HoThAl4 [I-4m2]
functional: r2SCAN
remark: 4f moments left out
total magnetic moment per atom: 0.00 Bohr magnetons per atom

GaN: GaN with 2 C added and 1 N removed, structure 30f7e3
functional: PBEsol
energy relative to the starting structure: -0.14 eV

CaSm2SnC [P4/mmm], (100) surface
functional: RPBE
nitrogen adsorption energy calculated with the RPBE functional: -1.33 eV

InAgBa2Te4 [I-42m, No. 121]
functional: r2SCAN
atomic volume: 33.8 Å³ per atom

MgCa26O27 [Fm-3m, No. 225], temperature: 300, doping: 20
functional: scattering in proportion to the density of states in r2SCAN
S (n-type, 10²⁰ cm⁻³, 300 K, τ ∝ 1/DOS): -115 μV K⁻¹
Seebeck coefficient at room temperature and a hole concentration of 10²⁰ cm⁻³ (scattering rate proportional to the DOS): 208 μV K⁻¹

Be2MgN2 [P-3m1, No. 164]
functional: r2SCAN+rVV10
theoretical direct band gap: 5.85 eV

Al3Ni2Co [P-3m1, No. 164]
functional: r2SCAN
atomic volume: 11.7 Å³ per atom

Si host + 1 Pd + 2 H − 1 Si (q = −1, config. 264002)
functional: PBEsol
energy relative to the starting structure: -1.94 eV

NpCu2As2 [P-3m1]
functional: r2SCAN
ΔEf: -0.63 eV atom⁻¹

GaZrIr2 [Fm-3m, No. 225]
functional: r2SCAN
mass per unit volume: 14.15 g/cm³
cohesive energy per atom: 6.42 eV atom⁻¹
D(EF): 0.283 per eV per atom

H|Ge2Si1|H at −2% strain with 15×10¹² electrons per cm²
functional: LDA (rigid bands)
bandgap Stark shift: 72 meV
voltage on the gate: 2.11 V
SiO₂-equivalent thickness of the total gate capacitance: 1.67 nm

BiAuPd6 [P4/mmm, No. 123]
functional: r2SCAN+rVV10
total magnetic moment per atom: 0.00 Bohr magnetons per atom